formula  system  theory  remark  quadrupole coupling C_Q of ¹⁷O [MHz]
InGaZnO₄ in a low-density amorphous state at 5.53 g/cm³  O atom (bonded to 3 In and 1 Zn at 2.00 to 2.17 Å), pristine, quenched model 1  HSE06 on r2SCAN geometries  such values missed their lab check; a learned potential made the glass; the sign means little, as η is near 1  1.79